{"compound": "monoclinic TiSi₂O₆", "space_group": "C2", "system": "-3% (001) biaxial strain, out-of-plane dimension fixed", "method": "HSE", "calculated band gap Eg [eV]": 6.09}